Computed values

r2SCAN+rVV10 predicts that the coincidence interface of Ir(111) with N-terminated TiN(111) (matched at 16:13 surface cells, rotated by 13.9°, TiN strained by 0.8% and 0.8%) (remark: the same calculation in r2SCAN missed its lab check; an idealized interface) has a work of adhesion of 2.51 J/m² and a work of separation (each face keeping its interfacial atoms) of 3.21 J/m². RPBE+D4 gives the coincidence interface of NiAl(110) with two sheets of graphene (matched at 9:20 surface cells, rotated by 30°, graphene strained by 0.8% and -1.2%) (remark: the same calculation in r2SCAN missed its lab check; an idealized interface) a work of adhesion of 0.43 J/m². DFT (r2SCAN) gives the fcc Cu(111) / 7 atomic planes of Ta-terminated rock-salt TaN(111) / 3 atomic planes of bcc Ta(110) / fcc Cu(111) junction (listed from the bottom up, matched at 19:13:14:19 surface cells, strained by up to 3.9%, each crystal's close-packed rows turned from the last one's by 10° then 16° then 7°, the two leads aligned) (remark: this method missed its lab check; an idealized interface) a work of adhesion (between the lower Cu and the TaN) of 4.04 J/m², a work of adhesion (between the TaN and the Ta) of 5.05 J/m² and a work of adhesion (between the Ta and the upper Cu) of 3.43 J/m². DFT (PBEsol) gives the TaC(001)/Cu(111) (rock-salt/fcc) heterostructure (listed from the bottom up, matched at 5:9 surface cells, strained by up to 1%, each crystal's close-packed rows turned from the last one's by 16°) (remark: the same calculation in r2SCAN missed its lab check; an idealized interface) a work of adhesion (between the lower TaC and the upper Cu) of 2.16 J/m². DFT (r2SCAN) predicts that the fcc Au(111)/Cu(111) bimetal junction with fcc Cu (listed from the bottom up, matched at 3:4 surface cells, strained by up to 0.1%, each crystal's close-packed rows turned from the last one's by 30°) (remark: this method missed its lab check; an idealized interface) has a work of adhesion (between the lower Au and the upper Cu) of 2.23 J/m². DFT (r2SCAN) gives the Rh(111)/Mo(110)/Rh(111) heterostructure (fcc/bcc/fcc, 2 atomic planes of Mo) (listed from the bottom up, matched at 6:5:6 surface cells, strained by up to 3%, each crystal's close-packed rows turned from the last one's by 19° then 19°, the two leads twinned) (remark: this method missed its lab check; an idealized interface; it has moments that may be an artifact) a work of adhesion (between the Mo and the upper Rh) of 4.73 J/m². DFT (PBEsol) predicts that a stack of C11b WSi2(110) (bottom), 7 atomic layers of N-terminated rocksalt TaN(111) (middle) and C11b WSi2(110) (top) (listed from the bottom up, matched at 3:7:3 surface cells, strained by up to 3.4%, each crystal's close-packed rows turned from the last one's by 19° then 19°) (remark: the same calculation in r2SCAN missed its lab check; an idealized interface; a layer is distorted or partly rebuilt; a lower structure may exist) has a work of adhesion (between the lower WSi2 and the TaN) of 3.14 J/m² and a work of adhesion (between the TaN and the upper WSi2) of 1.55 J/m². r2SCAN+rVV10 predicts that the coincidence interface of Ru(0001) with N-terminated TiN(111) (matched at 16:13 surface cells, rotated by 13.9°, TiN strained by 0.3% and 0.3%) (remark: the same calculation in r2SCAN missed its lab check; an idealized interface) has a work of adhesion of 3.36 J/m². RPBE predicts that the bcc Mo(110) / Lu-terminated C15 Al2Lu(111) junction (listed from the bottom up, matched at 14:4 surface cells, strained by up to 2.9%, close-packed rows parallel) (remark: the same calculation in r2SCAN missed its lab check; an idealized interface) has a work of adhesion (between the lower Mo and the upper Al2Lu) of 2.48 J/m². DFT (r2SCAN) predicts that the bcc Mo(110)/bcc Nb(110) (4 ML)/bcc Mo(110) trilayer (listed from the bottom up, strained by up to 3.1%, close-packed rows parallel) (remark: this method missed its lab check; an idealized interface) has a work of adhesion (between the Nb and the upper Mo) of 5.53 J/m². RPBE gives the BCC Mo(110)/BCC Mo(110) contact with a cubic (B1) HfN(001) interlayer 4 atomic layers thick (listed from the bottom up, matched at 7:5:7 surface cells, strained by up to 1.7%, each crystal's close-packed rows turned from the last one's by 9° then 9°) (remark: the same calculation in r2SCAN missed its lab check; an idealized interface) a work of adhesion (between the HfN and the upper Mo) of 2.05 J/m². DFT (PBEsol) gives the junction between the titanium-terminated (111) face of rock-salt TiN and the (111) face of face-centered cubic copper (listed from the bottom up, matched at 9:13 surface cells, strained by up to 0.8%, each crystal's close-packed rows turned from the last one's by 14°) (remark: the same calculation in r2SCAN missed its lab check; an idealized interface) a work of adhesion (between the lower TiN and the upper Cu) of 3.91 J/m². DFT (r2SCAN) gives the fcc Cu(111)/Ir(111) bimetal junction with fcc Ir (listed from the bottom up, matched at 16:13 surface cells, strained by up to 1.6%, each crystal's close-packed rows turned from the last one's by 14°) (remark: this method missed its lab check; an idealized interface) a work of adhesion (between the lower Cu and the upper Ir) of 3.55 J/m². RPBE gives the Ru/TaN/Ru junction in which hcp Ru(0001) electrodes sandwich 15 atomic planes of rock-salt TaN(111) with Ta termination (listed from the bottom up, matched at 4:3:4 surface cells, strained by up to 0.3%, each crystal's close-packed rows turned from the last one's by 30° then 30°) (remark: the same calculation in r2SCAN missed its lab check; an idealized interface; a lower structure may exist) a work of adhesion (between the TaN and the upper Ru) of 5.06 J/m². DFT (PBEsol) predicts that the CsCl-type RhAl(110) / Si-terminated fluorite NiSi2(111) junction (listed from the bottom up, strained by up to 1.4%, each crystal's close-packed rows turned from the last one's by 9°) (remark: the same calculation in r2SCAN missed its lab check; an idealized interface) has a work of adhesion (between the lower RhAl and the upper NiSi2) of 2.45 J/m². DFT (r2SCAN) predicts that the CsCl-type RuAl(110) / 4 atomic planes of hcp Ti(0001) / CsCl-type RuAl(110) junction (listed from the bottom up, matched at 6:10:6 surface cells, strained by up to 1.1%, each crystal's close-packed rows turned from the last one's by 19° then 19°) (remark: this method missed its lab check; an idealized interface) has a work of adhesion (between the Ti and the upper RuAl) of 4.53 J/m².